- InYAl₂N₄ in P-42m: GGA-PBEsol softest optical mode frequency at q = 0 (negative if unstable) 134.7 cm⁻¹
- wurtzite CuH, (10-10) plane strained biaxially by +1%: GGA-PBEsol softest optical mode frequency at q = 0 (negative if unstable) 89.65 cm⁻¹
- CSi₃ in P3m1, uniaxial strain ε = -0.5% along [0001]: PET-OMAD-S (machine-learned potential) softest optical mode frequency at q = 0 (negative if unstable) 158.3 cm⁻¹
- Sc₂O₃ in R-3c, P = 2 GPa: GGA-PBEsol softest optical mode frequency at q = 0 (negative if unstable) 209.3 cm⁻¹, average high-frequency dielectric constant 4.828, isotropically averaged refractive index n(λ → ∞) 2.197, birefringence n∥ − n⊥ relative to the optic axis -0.086; vs measured: Sc2O3 (Ia-3) at ambient pressure: electronic permittivity = 3.96 (square of refractive index), refractive index = 1.91
- Ba₂YBiO₆ in Fm-3m, lattice fixed to that of Ba₂YNbO₆: PET-OMAD-S (machine-learned potential) softest optical mode frequency at q = 0 (negative if unstable) -131.1 cm⁻¹
- ScInN2 in R-3m, +2.4% uniaxial strain along [1-100], other dimensions held: PET-MAD-S 1.6+D3(BJ) (machine-learned potential) softest optical mode frequency at q = 0 (negative if unstable) 147.5 cm⁻¹
- RuNiSi in F-43m: PET-OMat-S (machine-learned potential) softest optical mode frequency at q = 0 (negative if unstable) 215.2 cm⁻¹
- B1 InN, uniaxial strain ε = -0.75% along [001]: GFN1-xTB (tight binding) softest optical mode frequency at q = 0 (negative if unstable) 251.5 cm⁻¹